According to r²SCAN, MoBa3N4 in Pbca has a number of electrons in occupied 5p states per Ba atom of 5.9, a mean energy of the filled barium 5p states measured from the valence band edge of -11.86 eV, a number of electrons in occupied 4d states per Mo atom of 4.2, a mean energy of the filled molybdenum 4d states measured from the valence band edge of -2.83 eV, a number of electrons in occupied 2p states per N atom of 4.4 and a mean energy of the filled nitrogen 2p states measured from the valence band edge of -1.39 eV.
At the HSE level, GaScTeO6 in P-31c shows a calculated direct band gap of 5.32 eV, a calculated SOC-corrected band gap of 5.27 eV and a calculated direct band gap with SOC of 5.32 eV.